Formula & System & Theory & Remark & Result \\
\hline
bare Ru(0001) surface & reaction [S]* + Ru(tmm)(CO)3 → [S]Ru(tmm)(CO)2* + CO (Ru(tmm)(CO)3 = tricarbonyl(trimethylenemethane)ruthenium) at a full inhibitor layer of benzenethiol (bound by PhSH → C6H5* + S* + ½ H2; 1.9 per nm²), surface cell area 1.57 nm² & r2SCAN+rVV10 & not checked against measurements & energy change of reaction from isolated reactants to adsorbed products 0.05 eV; reaction energy including product desorption, relative to the separated reactants 0.22 eV \\
dissociation of adsorbed W(CH$_{3}$) into W(CH$_{2}$)* and H* on Si-terminated t-WSi$_{2}$(112) (tetragonal) & - & rev-vdW-DF2 & this method puts whole depositions too far uphill & ΔE$_{rxn}$ (species adsorbed separately) 0.00 eV \\
a-Al$_{2}$O$_{3}$ with an OH site density of 7.2 sites/nm² & reaction O-H* + Mo(NtBu)2(NMe2)2 → O-Mo(NtBu)2(NMe2)* + HNMe2 (Mo(NtBu)2(NMe2)2 = bis(tert-butylimido)bis(dimethylamido)molybdenum) at a full inhibitor layer of (dimethylamino)trimethylsilane (bound by SiMe3(NMe2) + H* → SiC3H9* + C2H7N; 2.7 per nm²), less one molecule per cell,, surface cell area 1.11 nm² & optB88-vdW//r2SCAN+rVV10 & not checked against measurements; a surface atom is drawn up, over an unknown barrier; one patch of a glass that a learned potential made; the slab has a lower form & energy change of reaction from isolated reactants to adsorbed products -1.35 eV; reaction energy including product desorption, relative to the separated reactants -1.02 eV \\
a-HfO$_{2}$ with an OH site density of 6.7 sites/nm² & reaction O-H* + SnCl4 → O-SnCl3* + HCl, surface cell area 1.19 nm² & r2SCAN+rVV10 & not checked against measurements; one patch of a glass that a learned potential made & energy change of reaction from isolated reactants to adsorbed products -0.74 eV; reaction energy including product desorption, relative to the separated reactants -0.59 eV; energy cost of desorbing the volatile by-product 0.15 eV \\
the reaction CH2CH* + O* → CH2C* + OH* on Rh(111) & - & r2SCAN+rVV10//rev-vdW-DF2 & not checked against measurements; the slab's lower magnetic state isn't used & ΔE$_{rxn}$ (species adsorbed separately) -0.25 eV \\
amorphous GeO2 & reaction Ge-O + HF → Ge-F + H-O of one molecule with one Ge-O bond, at one 1.77 Å bond picked for a low product, with the attacked Ge bonded to 4 O, and the leaving O to 2 Ge at an angle of 114° to the bond & r2SCAN+rVV10 & this method missed its lab check on reaction energies; a learned potential made the glass & ΔE$_{rxn}$ (vs. free molecule + empty glass, negative = favourable) -1.03 eV \\
the reaction CH3C(C)N* → CH3CC* + N* on Al/Ni-terminated NiAl(110) & - & RPBE//rev-vdW-DF2 & not checked against measurements & ΔE$_{rxn}$ (species adsorbed separately) 0.15 eV \\
reaction MoH2Cp2* → MoH2(Cp)* + (Cp)* on Mo/N-terminated β-Mo2N(001) & - & rev-vdW-DF2 & this method puts whole depositions too far uphill & ΔE$_{rxn}$ (species adsorbed separately) -0.38 eV \\
reaction Ti(CH3CH(CH3)OH)(CH3CH(CH3)O)2(NH2)* → Ti(CH3CH(CH3)O)2(NH2)* + CH3CH(CH3)OH* on N/Ti-terminated TiN(100) & - & rev-vdW-DF2 & this method puts whole depositions too far uphill & ΔE$_{rxn}$ (species adsorbed separately) 0.41 eV \\
amorphous AlOF & ligand transfer F* + Hacac → acac* + HF, which hands acac to a top Al atom (originally bonded to 4 F and 2 O), 1.39 nm² cell & rev-vdW-DF2//r2SCAN+rVV10 & not checked against measurements; one site of one small amorphous model; other bonds change too; the starting site has a lower form & energy of reaction from the isolated reactants to the adsorbed products, without desorption 0.81 eV \\
the reaction Co(tmeda)* → Co* + tmeda* on Si-terminated CoSi2(111) precovered with 16.1 Si per nm² & 1.12 nm² cell, tmeda: tetramethylethylenediamine & rev-vdW-DF2 & this method puts whole depositions too far uphill & ΔE$_{rxn}$ (species adsorbed separately) 0.64 eV \\
elementary step Al(CH$_{3}$CH(CH$_{2}$)CH$_{3}$)I2* → CH$_{3}$CH(CH$_{2}$)CH$_{3}$* + AlI$_{2}$* on Al$_{3}$Ta(110) with Al termination & - & RPBE//rev-vdW-DF2 & this method puts whole depositions too far uphill & ΔE$_{rxn}$ (species adsorbed separately) 0.19 eV \\
otherwise uncovered silicon (001) surface with 2×1 periodicity & reaction Ge2H5* → GeH2* + GeH3* (decomposition of an adsorbed fragment; the group's GeH3 moves to a surface Si atom that is bonded to its site, and its Ge atom bonds to a surface Si atom that is bonded to its site) at neighbouring atoms of two dimers in one row (Si-Ge2H5 and Si-H), 2.36 nm² supercell & r2SCAN+rVV10 & not checked against measurements; a state with two lone dangling bonds may have a lower, spin-polarized form & reaction energy, E(products) − E(reactants) -0.17 eV \\
otherwise clean Si(001)-2×1 & reaction H* + H* → H2(g) (recombinative desorption) at neighbouring atoms of two dimers in one row (Ge-H and Ge-H), 2.36 nm² cell & rev-vdW-DF2//r2SCAN+rVV10 & not checked against measurements; a state with two lone dangling bonds may have a lower, spin-polarized form & reaction energy ΔE$_{r}$ to the isolated products 0.68 eV; reaction energy with products still adsorbed 0.61 eV; energy needed to release the adsorbed product into the gas phase 0.07 eV \\
surface reaction HCO_ads → CO_ads + H_ads on IrAl(110), Al/Ir termination & - & RPBE//rev-vdW-DF2 & not checked against measurements & ΔE$_{rxn}$ (species adsorbed separately) -1.27 eV \\
the reaction CFO* → CF* + O* on W(110) & - & RPBE//rev-vdW-DF2 & not checked against measurements & ΔE$_{rxn}$ (species adsorbed separately) -1.72 eV \\